Calculated properties

compound & space group & case & theory & remark & result \\
\hline
α-cristobalite SiO$_2$(101) with a single-silanol density of 4.9 nm⁻² & - & band of the umbrella of CH3 bonded to N (6 modes per cell) at the reacting site after the step Ge-O-H* + Hf(NMe2)4 → Ge-O-Hf(NMe2)3* + HNMe2 (earlier: GeCl4 binds at O-H and loses Cl as HCl, then H2O replaces the grafted group's Cl with OH, releasing HCl (three times)), cell area 1.6 nm² & DFT-PBEsol & not checked against measurements; the product may have lower forms; rough, from few k-points & IR intensity per cell summed over both in-plane directions 13 km/mol \\
transition state of the gas-phase silylation Rh(MeCp)(chd) + SiH4 → Rh(SiH3)(chd) + MeCpH & - & singlet path; MeCpH: 1-methylcyclopentadiene, chd: 1,3-cyclohexadiene & ωB97X-D3(BJ) & - & d(Rh–C) of the breaking bond 2.14 Å; order of the breaking rhodium-carbon bond from Mayer analysis 1.03; d(H–Si) of the breaking bond 2.23 Å; order of the breaking hydrogen-silicon bond from Mayer analysis 0.16; incipient Rh–Si bond distance 2.32 Å; Mayer bond index for the forming Rh-Si bond 0.83 \\
aluminum-doped HfO$_2$ in the polar Pca2_1 phase, Al on 12.5% of cation sites with compensating V_O on 3.12% of O sites & - & (111) film, 0% biaxial strain, Hf$_{28}$Al$_4$O$_{62}$ SQS cell, homogeneous polarization switching via Pbcm with O crossing the cation planes & HSE06 on r²SCAN+rVV10 geometries & not checked against measurements; a more distorted form of the stress-free polar phase is lower & energy barrier for polarization reversal 210.5 meV per formula unit \\
O vacancy in the near-interface region of crystalline monoclinic HfO$_2$(001) on amorphous SiO$_2$ & - & 2.2 Å into the amorphous SiO2 from interface 1, total charge 0, reaction: among the atoms of Si-Si + HCl, a step that breaks Si-Si and Cl-H and forms Hf-Cl, Hf-O, Si-Cl, Si-O and Si-H & hybrid DFT (HSE06) & one path at one site in one model; a more direct path may be much lower; HSE06 and r2SCAN have different tops; not checked against measurements & activation energy of the forward reaction 1.00 eV; reverse barrier 3.16 eV \\
substrate-free ZrO$_2$ film with a thickness of 8 cation layers, cut parallel to the (101) plane of the polar Pca21 crystal & - & polar axis: c, adsorbed HF: 1 per face, cell area: 37 Å² & r²SCAN+rVV10 & not checked against measurements; it may have no barrier to the lower form; only metastable & effective coordination number (ECoN) of cation layer 7 from the positive polar face 6.3; effective coordination number (ECoN) of cation layer 8 from the positive polar face 5.2 \\
Ge_Ti in the outermost plane of the mixed Si/Ti-terminated C54-TiSi$_2$(131) surface & - & axis convention a < b < c & RPBE on rescaled rev-vdW-DF2 geometries & the same calculation in rev-vdW-DF2 missed its lab check on pure metals & E$_f$(Ge_Ti) with respect to solid Ge and Ti 1.19 eV; energy change on moving the impurity to this site from an equivalent site 4.6 Å below the surface -2.66 eV \\
zinc-blende gallium arsenide & - & vacancy–N complex (VAs–NAs), charge +1, C1 symmetry, local vibrational mode: the 3rd highest of 3 & DFT (r2SCAN) & the cell may be too small & harmonic vibrational wavenumber 407 cm⁻¹; ω$_{harm}$ (64-site cell, 1 k-point) 398 cm⁻¹; harmonic frequency ω with nitrogen-15 substituted for the defect's nitrogen-14 atom 394 cm⁻¹ \\
hydroxylated m-HfO$_2$(001) slab carrying 7.6 bridging OH groups per square nanometre & - & reaction O-H* + O-SiCl3* → (O)2SiCl2* + HCl (later ligand exchange; following O-H* + SiCl4 → O-SiCl3* + HCl; the grafted Si is bonded to two O and one OH of the surface), 1.06 nm² supercell & r²SCAN+rVV10 & not checked against measurements & energy of the separated products relative to the initial state 0.38 eV; reaction energy with the products still adsorbed -0.18 eV; desorption energy of the gas-phase product 0.57 eV \\
cubic indium oxide & - & Zn substitutional on In (ZnIn), C2-symmetric In site, neutral, 1 unpaired electron, 1e20 defects/cm³, 300 K, relaxation-time approximation & PBEsol (partly with r²SCAN force constants) + T-matrix and Boltzmann transport & the same calculation in r2SCAN missed its lab check; leaves out scattering by the defect's spin or reorientation; the change in the bonds probably reaches beyond the atoms calculated; sensitive to a small gap between the defect's levels & frequency below which phonons carry 50% of the heat 1.5 THz; phonon mean-free-path threshold below which 50% of heat conduction occurs 130 nm \\
a-Si$_3$N$_4$ with F and NH after structural rearrangement & - & one impact of a neutral 5 eV O atom, 0° incidence (along the normal), aimed 0.1 Å from the top Si atom, passing an F 0.6 Å above the top at 0.69 Å and an Si 0.8 Å below the top at 0.10 Å, slab temperature 0 K, at the time the force on the projectile peaks & RPBE on r²SCAN geometries & not checked against measurements; one trajectory, not a mean; a learned potential made the glass & potential energy V (zero for the slab at rest with the projectile far away) 2.34 eV \\
nickel monosilicide (NiSi) & Pnma, No. 62 & one extra Na atom, having replaced one Ni by kick-out, that Ni pushed off its site & DFT (r2SCAN) & - & Bader charge on Na 0.74 e; Na site moment, m(Na) 0 μ_B; trace of the relaxation volume tensor 23.9 Å3; minimum Na-Si distance 2.49 Å; minimum Na-Ni distance 2.53 Å \\
interfacial Ge dangling bond (Si₂Ge back-bonds) at SiO$_2$ on unstrained Si$_{0.5}$Ge$_{0.5}$(001) & - & 0.9 Å into the Si0.5Ge0.5 from interface 1, total charge 0, reaction: Ge• + HCl → Ge-Cl + H & r²SCAN+rVV10 & one path at one site in one model; an end point may not be fully relaxed; not checked against measurements & E(separated products) − E(separated reactants) 0.86 eV \\
initially bare Rh(100), after adsorbing 13.9 I per nm² & - & reaction HI(g) → I(surface) + 1/2 H2(g), 1.15 nm² cell & RPBE//r²SCAN+rVV10 & r2SCAN+rVV10 missed its lab check; a rebuilt layer, which a real surface needn't reach; r2SCAN+rVV10's magnetism here may be an artefact & avg. reaction energy, zero to current coverage -0.61 eV \\
ZrSiO4 & I41/amd & Al on Si's site next to interstitial H, charge -1, spin 1/2, about C1 symmetry, nucleus: Al with 4 O at 1.71 to 1.78 Å, part of the defect, 3.86 Å from the atom with the most spin & DD-PBE0 on HSE06 geometries & this charge is never the stable one & e²qQ/h of ²⁷Al -11.9 MHz; integrated spin magnetization in the atom's Voronoi volume 0.001 electrons \\
gas-phase ligand exchange Cu(P(CH3)3)Cp + Al(CH3)3 → Cu(P(CH3)3)(CH3) + Al(CH3)2Cp & - & - & r²SCAN-D4//ωB97X-D3(BJ) & not checked against measurements & ΔH$_{TS}$ (298 K, singlet, step 1 of 2, vs. separated reactants) -30.6 kJ mol⁻¹ \\
Ge vacancy near the SiO$_2$/relaxed Si$_{0.25}$Ge$_{0.75}$(001) interface & - & z = 4.7 Å into Si$_{0.25}$Ge$_{0.75}$, with z = 0 at interface 2, site surrounded by 3 Ge and 1 Si nearest neighbours & TASK & one site in one model; one charge is only metastable; a nearby site is lower; a lower state of another sort isn't counted; includes a wider rearrangement of the stack; the carrier is trapped on other atoms nearby; the same calculation in HSE06 missed its lab check & Fermi level position above the Si$_{0.25}$Ge$_{0.75}$ VBM where the stable charge state changes between +1 and 0 -0.48 eV \\
clean Ta(110) surface & - & C atom (in C6H18N3Ti; bonded to 3 H and N; C-N 1.44 Å) of the adsorbed product of the step Ti(NMe2)4 → Ti(NMe2)3* + NMe2*, coverage 0.81 × 10¹⁴ cm⁻² & RPBE ΔSCF on r²SCAN+rVV10 geometries & not checked against measurements; the product may have lower forms; the hole is probably overscreened in this small cell & core-level C 1s binding-energy shift (relative to C bonded to 3 H and N in gaseous Ti(NMe2)4, a mean over 8 such atoms, after adding the adsorbate-free surface's work function) -0.48 eV \\
isolated Rh adatom at the A-type step (square microfacet) of Hf(0001) & - & - & transition-state theory on RPBE with PBEsol's prefactor & the same calculation in r2SCAN+rVV10 missed its lab check on barriers; the slab's magnetism may be an artefact & hop frequency per pathway on the terrace at 25 °C 2.1e+06 s⁻¹; hop frequency per pathway on the terrace at 100 °C 3.7e+07 s⁻¹; hop frequency per pathway on the terrace at 250 °C 9.6e+08 s⁻¹; hop frequency per pathway on the terrace at 400 °C 5.9e+09 s⁻¹ \\
amorphous oxide with a metal composition of In:Ga:Zn = 2:1:2 & - & O atom (neighbours In at 2.03 Å (which has 4 O), Zn at 2.05 Å (3 O), In at 2.13 Å (5 O), In at 2.29 Å (6 O); 2.96 Å from the defect) at an O vacancy with one H 2.2 Å away (charge -1; as H on metal; the missing O was bonded to 1 In and 3 Zn; the metals nearest to the vacant site are Zn at 1.5 Å, In at 1.9 Å, Zn at 2.4 Å, Zn at 2.5 Å and Zn at 3.7 Å) & LAK on r²SCAN geometries & such values missed their lab check; a learned potential made the glass; metals trap two of the electrons, and in HSE06 such forms are almost never as stable as charge +1 & oxygen-17 quadrupolar coupling C_Q -2.25 MHz; electric-field-gradient (EFG) asymmetry η 0.74 \\
tantalum nitride (TaN) & P$\bar{6}$2m, No. 189 & Sc diffusing by the vacancy mechanism, at a Ta lattice site with a paired Ta vacancy, rich limits bounded by the pure elements or by spontaneously forming vacancies, no competing compounds included & optB86b-vdW on r²SCAN geometries & the same calculation in r2SCAN missed its lab check; may not be converged with the cell's size; diffusion in real samples may be far faster & activation energy of diffusion with equilibrium vacancies, Ta-rich 7.00 eV; activation energy of diffusion with equilibrium vacancies, N-rich 4.31 eV \\
gaseous Ga(NH2)3 & - & - & ωB97X-D3(BJ) & - & total dipole moment 0.43 D \\
gaseous Sc(NEtMe)2(OH)⁻ & - & doublet, anion of: bis(ethylmethylamido)(hydroxo)scandium & ωB97X-D3(BJ) & - & charge on the Sc atom from Hirshfeld population analysis (HPA) 0.14 e; Hirshfeld charge on each ethylmethylamido ligand -0.39 e; Hirshfeld charge on the OH ligand -0.35 e; Hirshfeld spin population on the Sc atom 0.86; Hirshfeld spin population on each ethylmethylamido ligand 0.06; unpaired spin population on the hydroxyl ligand from Hirshfeld analysis 0.03 \\
hexagonal lanthanum oxide & - & H–Si complex ($\mathrm{H_{i}}$–$\mathrm{Si_{La}}$), charge 0, Cs symmetry, local vibrational mode: the 3rd highest of 7, shared by the defect's H and Si & HSE06 at r²SCAN's lattice & its lab check passed, but had no case like this & ω$_{harm}$ (70-site cell, 1 k-point) 882 cm⁻¹ \\
the aqueous cleavage of the Sn-O bond of Sn(OH)3-OSn(OH)3 (a cluster model of SnO2) by water & - & 3 further explicit waters, in pure water, hydrolysis & PBE0-D3(BJ)/SMD//B3LYP-D4 & this method missed its lab check; includes the metal's uptake of water; the metal may hold too few waters; forms with a further bridge, which can be much lower, were left out & G(reactant complex) − G(separated reactants) at 25 °C -75.3 kJ mol⁻¹; free energy barrier to Sn–O bond breaking measured from the isolated reactants at 25 °C -31.2 kJ mol⁻¹; Gibbs free energy of the product complex relative to the separated reactants at 25 °C -46.3 kJ mol⁻¹ \\